{"compound": "ordered MgTe0.25Se0.75", "space_group": "Pm-3m, No. 221", "method": "r2SCAN+rVV10", "net magnetic moment [μB per atom]": 0.00}
{"compound": "Pd2Th3Ge4", "space_group": "C2/m, No. 12", "method": "r2SCAN meta-GGA", "net magnetic moment [μB per atom]": 0.00}
{"compound": "Ga3ZnPtIr3", "space_group": "P4mm, No. 99", "method": "r2SCAN meta-GGA", "net magnetic moment [μB per atom]": 0.00}
{"compound": "RhAc", "space_group": "P6_3/mmc, No. 194", "method": "r2SCAN meta-GGA", "net magnetic moment [μB per atom]": 0.00}
{"compound": "Bi2Te3 (dibismuth tritelluride)", "space_group": "Pnma, No. 62", "method": "r2SCAN+D4", "net magnetic moment [μB per atom]": 0.00}
{"compound": "Y2SrGe2Te", "space_group": "Pmmn, No. 59", "method": "r2SCAN meta-GGA", "net magnetic moment [μB per atom]": 0.00}
{"compound": "La15Cu16O48B", "space_group": "Cm, No. 8", "method": "r2SCAN+U", "net magnetic moment [μB per atom]": 0.00}
{"compound": "Pd5MgTe", "space_group": "P4/mmm, No. 123", "method": "DFT (PBEsol)", "net magnetic moment [μB per atom]": 0.00}
{"compound": "Hf2TlB3", "space_group": "P-6m2", "method": "r2SCAN meta-GGA", "net magnetic moment [μB per atom]": 0.00}
{"compound": "Al2CuSi4O12", "space_group": "P-1, No. 2", "method": "r2SCAN+U+rVV10", "remark": "the magnetic order is undecided", "net magnetic moment [μB per atom]": 0.05}
{"compound": "Ti4HfN", "space_group": "C2/c, No. 15", "method": "r2SCAN meta-GGA", "net magnetic moment [μB per atom]": 0.00}
{"compound": "V3Ca3Sr2O13", "space_group": "P1, No. 1", "method": "r2SCAN+rVV10", "net magnetic moment [μB per atom]": 0.00}
{"compound": "Pt6Cu2Zn", "space_group": "P-31m", "method": "r2SCAN meta-GGA", "net magnetic moment [μB per atom]": 0.00}
{"compound": "GeSi11C12", "space_group": "P3m1", "method": "HSE06+D3", "net magnetic moment [μB per atom]": 0.00}
{"compound": "WLiCsSe4", "space_group": "I-4, No. 82", "method": "r2SCAN+rVV10", "net magnetic moment [μB per atom]": 0.00}
{"compound": "BiY4Sb3", "space_group": "P6_3/mmc, No. 194", "method": "r2SCAN meta-GGA", "net magnetic moment [μB per atom]": 0.00}
{"compound": "CuAgBaTe2", "space_group": "Pnma, No. 62", "method": "HSE06+D3", "net magnetic moment [μB per atom]": 0.00}
{"compound": "NaCl-type lanthanum monoarsenide", "method": "r2SCAN+rVV10", "net magnetic moment [μB per atom]": 0.00}
{"compound": "SnTe8", "space_group": "P3_121, No. 152", "method": "r2SCAN+rVV10", "net magnetic moment [μB per atom]": 0.00}
{"compound": "BiPS4 (bismuth tetrathiophosphate)", "space_group": "Ibca, No. 73", "method": "r2SCAN+rVV10", "net magnetic moment [μB per atom]": 0.00}
{"compound": "Y2Mg2B2N5Cl", "space_group": "R-3m", "method": "r2SCAN meta-GGA", "net magnetic moment [μB per atom]": 0.00}
{"compound": "Ag5AuSc2Sb4S12", "space_group": "P-1", "method": "r2SCAN+rVV10", "net magnetic moment [μB per atom]": 0.00}
{"compound": "Al12Gd12O35", "space_group": "Pm, No. 6", "method": "r2SCAN meta-GGA", "remark": "the magnetic order is undecided", "net magnetic moment [μB per atom]": 0.00}
{"compound": "NaCaReO5", "space_group": "P4/nmm", "method": "r2SCAN meta-GGA", "net magnetic moment [μB per atom]": 0.00}